Task: estimate the an independent-particle absorption spectrum (r2SCAN+U+rVV10) result for CuTmO₃ (Pnma).
Answer: photovoltaic efficiency limit for an absorber thickness of 30 nm 25.0 %